First-principles data

[DD-PBE0 on r2SCAN geometries] extra Al atom in amorphous phosphosilicate with eight Si per P, charge +3, Fermi level at mid-gap, mean over cells' lowest sites (remark: not checked against measurements; the glass is a bond-switching model): solution energy (atomic Al reference) = -2.64 eV
[hybrid DFT (HSE06)] diamond cubic Si (Fd-3m), Au on Si's site next to interstitial F, charge +1, spin 1/2, about Cs symmetry, nucleus: Si with 4 Si at 2.34 to 2.35 Å, 3.72 Å from the atom with the most spin (remark: the isotropic part lacks core polarization): isotropic hyperfine constant a(²⁹Si) = -39.6 MHz, b(²⁹Si) (A∥ = a + 2b) = -7.13 MHz
[detailed balance with unit sticking on optB88-vdW//rev-vdW-DF2] SiHBr3 on the Si-terminated C49-TiSi2(021) surface (a < c < b) (remark: the same calculation in rev-vdW-DF2 missed its lab check on binding energies): log10 of the desorption rate constant in s⁻¹ at 200 °C = 11.7, log10 of the desorption rate constant in s⁻¹ at 300 °C = 12.5, log10 of the desorption rate constant in s⁻¹ at 400 °C = 13.0
[hybrid DFT (HSE06)] β-Ga2O3 (C2/m), N_i center, charge +1, spin 1, about Cs symmetry, nucleus: Ga with 4 O at 1.83 to 1.86 Å, 3.08 Å from the atom with the most spin: atomic spin population (Voronoi partitioning) = 0.001 electrons, s contribution to the site's PAW-sphere spin magnetisation = -0.001 electrons, atomic p spin population ρp (PAW sphere) = -0.001 electrons
[transition-state theory on HSE06-D3(BJ)//r2SCAN+rVV10] OH-terminated amorphous Al2O3 (7.2 OH nm⁻²), reaction O-H* + Mo(NtBu)2(NMe2)2 → O-Mo(NtBu)2(NMe2)* + HNMe2 (Mo(NtBu)2(NMe2)2 = bis(tert-butylimido)bis(dimethylamido)molybdenum) at a full inhibitor layer of butylphosphonic acid (bound by BuPO3H2 + OH* → PC4H10O3* + H2O; 5.4 per nm²), less one molecule per cell,, 1.11 nm² cell, gas at 10 Pa (remark: not checked against measurements; crowded by its periodic images; from a constrained structure, not a true saddle; one patch of a glass that a learned potential made; the final products' energy is unknown; the reference layer relaxed to a lower form; the slab has a lower form; with estimated vibrations): log₁₀ of the net reaction rate per surface site (s⁻¹) at 150 °C, side reactions ignored = -101.0, log₁₀ of the net reaction rate per surface site (s⁻¹) at 250 °C, side reactions ignored = -82.8, log₁₀ of the net reaction rate per surface site (s⁻¹) at 350 °C, side reactions ignored = -70.4
[optB88-vdW//rev-vdW-DF2] splitting of an adsorbed C2H4 molecule into 2 CH2 adspecies on Cu(111) (remark: the same calculation in rev-vdW-DF2 missed its lab check; the saddle has no imaginary mode on a rigid slab): activation energy from the adsorbed reactant = 1.90 eV, transition-state energy relative to the gas-phase reactant = 1.48 eV
[PBEsol ΔSCF on HSE06 geometries] epitaxial Al0.25Ga0.75N constrained to the in-plane lattice of its GaN(0001) substrate, Al atom (bonded to 3 N at 1.85 Å; 2.1 Å from the defect's centre; 1.2 Å into the Al0.25Ga0.75N from the interface at the N face (000-1) of GaN) at an N vacancy (charge +1; 0.9 Å into the GaN from the interface at the N face (000-1) of GaN) in a stack (remark: atoms' shifts narrowly missed their lab check; one small model of the interface; the alloy is an ordered stand-in; the frozen core made Al's shifts 12% off in test molecules): ΔBE(Al 2p) vs. the interior average of defect-free Al0.25Ga0.75N = 0.75 eV, initial-state contribution to the Al 2p core-level shift relative to the mean line position inside defect-free Al0.25Ga0.75N = 1.07 eV, Al 2p CLS, final-state term (zero at the mean line inside defect-free Al0.25Ga0.75N) = -0.32 eV
[HSE06 on r2SCAN+rVV10 geometries] tetragonal (P42/nmc) Hf0.5Zr0.5O2 with Ca on 3.12% of the cation sites and compensating vacancies on 1.56% of the O sites, clamped to the polar phase's (001) plane at 0% biaxial strain, in its own lowest orientation, one quasi-random Zr16Hf15CaO63 cell (remark: not checked against measurements): offset of the highest occupied level from that of the polar Pca2_1 film, aligned at the anions = -0.08 eV, conduction band minimum relative to that of the polar Pca21 film (aligned at the anions) = 0.39 eV
[RPBE//rev-vdW-DF2] adsorbed HCHO on Mo(110) (remark: the same calculation in rev-vdW-DF2 missed its lab check): adsorption energy (negative values indicate binding) = -1.57 eV, formation energy relative to CH4(g), H2O(g) and H2(g) = 0.80 eV
[ωB97M-V/SMD//B3LYP-D4] transition state in the aqueous oxidation of the Si-Si bond of Si(SiH3)2(OH)-SiH3 (a cluster model of silicon) by H2O2, no further explicit waters, etchant at 1 mol/L, one-step oxidation; at this point: 2 Si-O bonds form, Si-Si breaks, O-O breaks and H transfer (remark: a closed shell was kept, though an open one is lower; probably too high, as this functional overestimates saddles with a long O-O bond): Si(central)–Si(leaving) Wiberg index = 0.67, central Si atomic charge (IAO) = 0.70 e, net atomic charge of the leaving Si from IAO population analysis = 0.41 e, Wiberg bond order of the Si–O bond being formed = 0.35
[transition-state theory on rev-vdW-DF2//r2SCAN+rVV10] OH-terminated amorphous SiO2 (4.1 OH nm⁻²), methoxo(methyl)bis(methylcyclopentadienyl)hafnium adsorbed on a full inhibitor layer of butylphosphonic acid (bound by BuPO3H2 + OH* → PC4H10O3* + H2O; 3.4 per nm²), 1.45 nm² cell (remark: not checked against measurements; one patch of a glass that a learned potential made; the slab has a lower form; with estimated vibrations): Ea(molecular desorption, 250 °C) in the Arrhenius rate law = 0.73 eV, log10 of the rate constant for non-dissociative desorption in s⁻¹ at 150 °C = 10.0, log10 of the rate constant for non-dissociative desorption in s⁻¹ at 250 °C = 11.7, log10 of the rate constant for non-dissociative desorption in s⁻¹ at 350 °C = 12.8
[PBE0-D3(BJ)/SMD//B3LYP-D4] reaction of the GeO2 model cluster Ge(OH)3-OGe(OH)3 with two molecules of HF in water that breaks the Ge–O bond, 3 further explicit waters, etchant at 1 mol/L, its parts already together, associative path (remark: this method missed its lab check; in ωB97M-V/SMD it lies below a neighboring minimum, so is no barrier from that side): Gibbs free energy change from the isolated reactants to the second transition state (hydrogen transfer) at 25 °C = 15.3 kJ/mol
[CCSD(T)//PBE0-D3(BJ)] the gas-phase reaction SbH2(vinyl) → SbH3 + C2H2 (remark: not checked against measurements): enthalpy of activation at 298 K (one step) = 297.6 kJ/mol
[rev-vdW-DF2] Al(N(CH3)2)3Cl on Al-terminated γ-TiAl(110): shortest bond from adsorbate Al to surface Al = 3.09 Å, minimum bond length from adsorbed-species nitrogen to surface aluminum = 2.05 Å, longest Al–N bond in the adsorbed species = 2.01 Å, longest C–N bond in the adsorbed species = 1.50 Å, intra-adsorbate Al–Cl bond length = 2.18 Å
[CCSD(T)//ωB97X-D3(BJ)] dissociative electron attachment to gas-phase CoH2F yielding CoHF⁻ + H (remark: not checked against measurements; some of this molecule's thresholds have a large triples correction; a ground state's spin is unsure; a species has a lower, rearranged form): thermochemical threshold at 0 K = -0.64 eV
[r2SCAN + SOC + Boltzmann transport with a constant relaxation time] YNi4As2 (P42/mnm), r2SCAN structure (remark: the same calculation in r2SCAN missed its lab check on Hall coefficients for a constant mean free path; a component's sign depends on the scattering that is assumed): ordinary Hall coefficient R0 at 295 K in a weak field parallel to a (negative for electron-like carriers) = 2.05 ×10⁻¹⁰ m³/C, ordinary weak-field Hall coefficient at 295 K with the field along the c axis (negative for electron-like carriers) = 7.89 ×10⁻¹⁰ m³/C, ordinary Hall effect (OHE) coefficient averaged over orientations at 295 K (weak field, negative for electrons) = 4.00 ×10⁻¹⁰ m³/C